{"formula": "PtCoMnHf", "sg": "Pmmm", "case": "with the lattice vectors of VMnCoPt", "xc": "GAM", "remark": "doubtful", "MAE (positive for easy axis) [meV atom⁻¹]": -0.198, "MAE per unit volume (positive for easy-axis anisotropy) [MJ/m³]": -2.621, "orbital moment of the most magnetic element [Bohr magnetons]": -0.004}